At the r²SCAN (our DFT code, unrelaxed, k points: 4) level, the B_Si defect coordinated to 1 Ti and 4 Si at site 1 in plane 1 of Si/a-Ti0.50Si0.50 junction sample 10 shows an energy of segregation from the bulk of -0.79 eV and a change in electron Schottky barrier height of 0.178 eV.
At the PET-MAD (a learned potential) level, a Σ11(113) grain boundary in Ir with substitutional P at the loose site shows an E_seg per defect of -0.94 eV, an E_GB of -0.77 J m⁻² and a GB excess volume of 1.28 angstrom.
According to r²SCAN, Ga for Si in plane 2 (site 2, with 2 Ge and 2 Si as neighbours) at a contact of amorphous Ni0.50(Si,Ge)0.50 on Si0.5Ge0.5, sample 1 has an excess volume introduced by the dopant of -0.703 Å³, an energy change remaining after removal of the dopant of -0.0019 eV and a magnitude of the volume change remaining once the dopant is removed of 0.53 Å³.
According to r²SCAN (VASP, relaxed, k points: 3), the S dopant occupying Si site 8 in the amorphous Ti0.50Si0.50 contact film on Si (wide sample 10, neighboring atoms: 5 Ti and 4 Si) has an energy of segregation from the bulk of -1.64 eV, a change in electron Schottky barrier height of 0.007 eV and an excess volume introduced by the dopant of 1.45 Å³.
At the HSE06 + SOC level, substitutional P on Si site 1 (1 Ge and 3 Si neighbours) in plane 3 of the a-Ti0.50(Si,Ge)0.50/Si0.5Ge0.5 contact (wide sample 10) shows an energy of segregation from the bulk of -0.86 eV and a change in electron Schottky barrier height of -0.346 eV.
At the HSE06 level, the Si⁰–Si²⁺–O pathway for silicon migration in model H of the Si(110)–SiO2 interface (case 9: r_Si–Si = 2.36 Å, θ_Si–O–Si = 122°) shows an E_form vs. the atom in crystalline Si of 2.82 eV, an energy difference for the hop (final minus initial) of -0.260 eV and a migration energy barrier of 0.39 eV.
According to a tunnelling model on HSE06 + SOC, interstitial Sb in the amorphous film of an a-Ti0.50Si0.50/Si contact (site 2, 3 Ti and 6 Si neighbors, wide sample 7) has a log₁₀(ρ_c in Ω·cm²) of -8.87.
At the HSE06 + SOC level, arsenic incorporated on the silicon site surrounded by 1 Ti, 2 Ge and 2 Si (plane 2, site 3) in sample 2 of Si0.5Ge0.5 contacted with amorphous Ti0.62(Si,Ge)0.38 shows an energy of segregation from the bulk of -0.99 eV and a change in electron Schottky barrier height of -0.100 eV.
According to HSE06 (CP2K, on a learned potential's structure, mesh: 2), lead migrating along Si⁰-Ge-O at the germanium-substituted Si²⁺ site of the interface between (001)-oriented silicon and SiO2 (structure A, entry no. 3, 2.40 Å Si-Si bond, 126° Si-O-Si angle) under an applied strain of +2.5% has an energy difference for the hop (final minus initial) of -4.51 eV.
At the r²SCAN (our DFT code, unrelaxed, cells: 4) level, substitutional P on Si site 1 of plane 1, with 4 Si nearest neighbors, in sample 3 of an amorphous Ti0.33Si0.67 contact to Si shows an energy of segregation from the bulk of -0.56 eV and a change in electron Schottky barrier height of -0.406 eV.
At the r²SCAN (VASP, relaxed, arrangements: 3, test path: True) level, As diffusion via the Si¹⁺-Si²⁺-O path at a thick rough Si(001)/SiO2 interface (model A, entry site 16, d(Si-Si) = 2.37 Å, ∠Si-O-Si = 136°) shows a migration energy barrier of 1.81 eV.
At the HSE06 (CP2K, on relaxed structures, arrangements: 3, mesh: 1, test path: True) level, B hopping along Si²⁺-O-Si⁴⁺ at a Si(001)/SiO2 interface, model B (across 21: Si-O-Si 150°) shows a migration energy barrier of 0.56 eV.